First-principles data

Sr2SnSe4 (space group P21/c) by r²SCAN+rVV10 → average QTAIM charge of Sr 1.54 e, average QTAIM charge of Sn 1.21 e, average QTAIM charge of Se -1.07 e
C13H9NO3 (space group P-1) by r²SCAN+rVV10 shifted to the HSE06 gap → calculated energy difference ΔE (absorption onset minus band gap) 0.00 eV, optical absorption edge at 10 μm⁻¹ (direct transitions only) 3.22 eV, 589 nm absorption coefficient due to k-conserving transitions 0.00 per μm, ideal solar cell efficiency for a 0.5 μm thick absorber with direct absorption only 2.7 %
La6NiAs2 (space group P-62m) by r²SCAN+rVV10 → V/N 27.5 Å³ per atom
LaNiGa (space group C2/m) by r2SCAN → volume-specific absorption cross-section σ_abs/V of a small sphere in H₂O (400–700 nm) 16 μm²/μm³, volume-specific absorption cross-section σ_abs/V of a small sphere in H₂O (700–1350 nm) 5.1 μm²/μm³
KAgTeCl6 (space group P312) by r²SCAN+rVV10 → energy above the convex hull 40 meV per atom, atomisation energy per atom 2.70 eV per atom, ρ 3.03 g/cm³, formation energy with SOC -1.087 eV per atom
Ti2VO2(PO4)2 (space group P21/c) by r²SCAN+U → net magnetization 0.00 μ_B/atom
TlSe-type thallium indium disulfide by r²SCAN+rVV10 → energy above the convex hull 30 meV per atom, atomisation energy per atom 3.47 eV per atom, ρ 6.29 g/cm³, formation energy with SOC -0.644 eV per atom
NiRhIrPt (space group P4mm) by r2SCAN → bulk modulus B0 271 GPa